DFT results

Calculations on the gas-phase dissociation Si(nPr)F3⁺ → SiF3⁺ + nPr with ωB97M-V//ωB97X-D3(BJ) (remark: not checked against measurements) yield a 0 K dissociation energy of 2.69 eV.
Calculations on the reaction O-H* + Ru(cymene)(chd) → O-Ru(cymene)(chd·H)* (Ru(cymene)(chd) = (1,3-cyclohexadiene)(p-cymene)ruthenium) at a full inhibitor layer of acetic acid (bound by AcOH + OH* → C2H3O2* + H2O; 0.7 per nm²) on SiOCH, modeled as methylated amorphous SiO2 with 2.8 Si-CH3 and 1.4 OH per nm² (1.45 nm² cell, gas at 10 Pa) with transition-state theory on ωB97M-V//r2SCAN+rVV10 (remark: not checked against measurements; from a constrained structure, not a true saddle; one patch of a glass that a learned potential made; the product can fall back, so it assumes a further step that takes 1 s; the slab may have a lower form; with estimated vibrations) yield a log10 of the site-normalised net rate (s⁻¹) at 150 °C, parallel reactions not considered of -18.5, a log10 of the site-normalised net rate (s⁻¹) at 250 °C, parallel reactions not considered of -15.6 and a log10 of the site-normalised net rate (s⁻¹) at 350 °C, parallel reactions not considered of -14.1.
With r2SCAN+rVV10 on r2SCAN geometries, we obtain for La interstitial in a-InGaZnO4 (Fermi level at mid-gap) (remark: not checked against measurements; a learned potential made the glass) an energetically favored charge state of 3 e.
Calculations on gaseous PtCl2(CO)2 (name: dicarbonyldichloroplatinum) with ωB97M-V without VV10//ωB97X-D3(BJ) yield a permanent electric dipole moment of 5.34 D.